Computed values

We ran HISS on hydrogen interstitial close to the amorphous HfO2/amorphous In2O3 interface (host a-HfO2, depth from interface 2: 0.5 Å, bonded neighbors: 1 O at q = +1, 2 In at q = -1) (remark: one site in one model; one charge is only metastable; its depth differs with its charge; the same calculation in HSE06 missed its lab check) and found that its thermodynamic charge-state transition energy (+1/0) measured from the valence band top of amorphous In2O3 is 6.10 eV and its thermodynamic charge-state transition energy (+1/-1) measured from the valence band top of amorphous In2O3 is 4.00 eV.